DFT-LDA predicts that AlInO6W in P-31c has an electron effective mass of 0.92 electron masses.

mBEEF predicts that In3Ni2 in P-3m1 (-0.8% [11-20] uniaxial strain) has a calculated band gap of 0.00 eV.

PET-OMat-S (machine-learned potential) predicts that Au4P2Sr in R-3m has an elastic constant C44 of 10.44 GPa, a Poisson's ratio (Hill average) of 0.413, a longitudinal speed of sound in a polycrystal of 2.967 km/s, a transverse speed of sound in a polycrystal of 1.145 km/s and an elastic Debye temperature of 141.7 K.

r2SCAN meta-GGA predicts that MgZn4Se3Te2 in Cm (+2% biaxial strain in the (001) plane) has a calculated band gap of 1.75 eV.

HISS predicts that Au2SbSn in R3m has a density of states within about 0.2 eV of the Fermi level of 0.407 states/eV per atom and a mean Fermi velocity of 10.40 10⁵ m/s.

PET-OMat-S (machine-learned potential) predicts that GeN2Nb4P in P-6m2 has a shear modulus (Hill average) of 80.53 GPa, a Young's modulus (Hill average) of 212.6 GPa, an elastic constant C11 of 265.9 GPa, an elastic constant C12 of 128.4 GPa, an elastic constant C13 of 178.0 GPa and an elastic constant C33 of 288.4 GPa.

sX-LDA gives B2CSe in I-42d a volume of 9.5 Å³ per atom.

HSE06 hybrid DFT gives Al3As2In4Sb5 in R3m (+3% [0001] uniaxial strain) a volume of 31.2 Å³ per atom.

PET-OMat-S (machine-learned potential) predicts that Al2Se4Te in I4/m (1 GPa) has a volume of 26.8 Å³ per atom.

MACE-MPA-0 (machine-learned potential) gives BeCdTe4Zn2 in R3m (remark: without LO-TO splitting) a highest zone-center phonon of 469 cm⁻¹.

GGA-PBEsol predicts that Al3IrNiRu in P4mm has a formation energy of -0.78 eV per atom.

GGA-PBEsol predicts that Mg3S2SeTe3Zn3 in Cm has a formation energy of -0.77 eV per atom.